{"compound": "(100)-oriented Si0.5Ge0.5 with a 2×1 surface whose dimer atoms each carry one H", "system": "etch step (*Ge)2(*GeH)SiF + HF(g) → (*Ge)(*GeH)SiF2 + *GeH (HF breaking the Si-Ge back bond), site: Si, initial bonds: F 1.61 Å, Ge 2.38 Å, Ge 2.39 Å, Ge 2.45 Å, bond broken: 2.39 Å, cell area: 1.22 nm²", "method": "r²SCAN+rVV10", "remark": "one random arrangement of the alloy", "change in zero-point energy from the adsorbed reactant to the transition state [eV]": -0.10, "ZPE correction to the transition-state energy relative to the separated reactants [eV]": -0.04, "ΔZPE for reactant adsorption [eV]": 0.06, "zero-point term in the energy of reaction, referenced to the separated reactants [eV]": 0.01}
{"compound": "β-Si3N4(0001) with NH2 and NH coverages of 6.0 and 6.0 nm⁻²", "system": "etch step (*N)2(*NH)HfF + HF(g) + H2O(g) → (*N)2HfF2···*NH2 + H2O(g) (HF adding across the Hf-N back bond (to *NH), with H2O as the proton's relay; Hf in place of the reacting Si atom; the site also has a dative bond to *NH), simulation box with 1.50 nm² in-plane area", "method": "r²SCAN+rVV10", "change in zero-point energy from the adsorbed reactant to the transition state [eV]": -0.08, "ZPE correction to the transition-state energy relative to the separated reactants [eV]": 0.13, "zero-point energy correction to the co-adsorption energy of the two reactant molecules [eV]": 0.21, "ΔZPE of reaction (isolated reactants to isolated products) [eV]": 0.16}